| Crystal | Space group | Case | Functional | Remark | Formation energy from the elements [eV/atom] |
|---|---|---|---|---|---|
| Rb2TaNbO6 | Fm-3m | - | DFT-LDA | doubtful: it includes the strain energy of another functional's geometry | -2.90 |
| Ba2TaSnO6 | P4/mmm | - | MACE-MPA-0 (machine-learned potential) | - | -2.71 |
| LuInGa2O6 | P-3m1 | - | DFT (PBE) | doubtful: it includes the strain energy of another functional's geometry | -2.21 |
| SmMnB3Si | Pbam | - | DFT (PBE) | - | -0.39 |
| alpha-SnCN2H5I3 | Amm2 | - | PBE+D3 | - | -0.47 |
| Zr2TlC MAX phase | - | - | PET-OMat-S (machine-learned potential) | - | -0.66 |
| In3GaSb4 | P-43m | - | SCAN | - | -0.16 |
| Ga3PAs2 | P3m1 | - | PET-OMat-S (machine-learned potential) | - | -0.35 |
| CrVSe4 | Imma | - | r2SCAN meta-GGA | doubtful: it includes the strain energy of another functional's geometry | -0.71 |
| Hg3Zn3STe5 | P3m1 | - | PET-OMat-S+D3(BJ) (machine-learned potential) | - | -0.23 |
| Sn4Se5S3 | Cm | Cm order with 50% unlike pairs | vdW-DF-C09 | doubtful: it includes the strain energy of another functional's geometry | -0.47 |
| Pb2ZrTiO6 | Pmm2 | - | r2SCAN meta-GGA | doubtful: it includes the strain energy of another functional's geometry | -2.68 |
| CuGeP2 | I-42d | - | PET-OMat-S (machine-learned potential) | - | -0.06 |
| CaSc2Sn2 | P4mm | - | DFT (PBEsol) | - | -0.29 |
| PbCaFeBiO6 | F-43m | - | DFT (PBEsol) | - | -1.41 |
| Hf4S2Se3Te3 | P3m1 | - | r²SCAN+D3(BJ) | - | -1.41 |
| In4Ga4P3As5 | P3m1 | - | SCAN | doubtful: it includes the strain energy of another functional's geometry | -0.31 |
| CdZnGe4O10 | Amm2 | - | r2SCAN meta-GGA | - | -1.65 |
| NbW2GeSi5 | Cm | - | DFT (PBE) | doubtful: it includes the strain energy of another functional's geometry | -0.32 |
| Ga5PAs2Sb2 | R3m | - | PET-OMAD-S (machine-learned potential) | - | -0.21 |
| Ga2TeS | P4/mmm | - | DFT (PBEsol) | - | -0.26 |
| In2GaSb2As | Imm2 | - | DFT (PBEsol) | - | -0.11 |
| W2VGe2Si4 | C2/m | - | DFT (PBEsol) | - | -0.34 |
| Ge5SeTe4 | I4/mmm | - | DFT (PBEsol) | - | -0.10 |
| GeCO4 | P4/nbm | - | DFT-LDA | doubtful: it includes the strain energy of another functional's geometry | -1.04 |
| HfSiC2 | R3m | - | DFT (PBEsol) | - | -0.01 |
| MoReCo2P2 | Pmn21 | - | rSCAN | doubtful: it includes the strain energy of another functional's geometry | -0.45 |
| ZrHf5C6 | C2/m | - | PW91 | - | -1.04 |
| BiFeTe3 | Pm-3m | - | PET-OMat-S (machine-learned potential) | - | 0.28 |
| Tl3SbTe3 | R3m | - | DFT (PBE) | - | -0.22 |
| Lu2CuS4 | I4/mmm | - | SevenNet-0 (machine-learned potential) | - | -1.20 |
| GaIn2N3 | P3m1 | - | PET-MAD-S 1.6 (machine-learned potential) | - | -0.24 |